TiN (100), bare, reaction RuCp2 → C10H9Ru* + H* (by C-H scission, with the H going to the surface's N; RuCp2 = bis(cyclopentadienyl)ruthenium) at a full inhibitor layer of aniline (bound by aniline → C6H6N* + ½ H2; 4.5 per nm²), less one molecule per cell,, 1.78 nm² slab cell, gas phase at 10 Pa by transition-state theory on r²SCAN+rVV10 (remark: not checked against measurements; the product can fall back, so it assumes a further step that takes 1 s; with estimated vibrations) -> log10 of the net rate per site in s⁻¹, ignoring competing reactions (150 °C) -25.6, log10 of the net rate per site in s⁻¹, ignoring competing reactions (250 °C) -21.1, log10 of the net rate per site in s⁻¹, ignoring competing reactions (350 °C) -19.4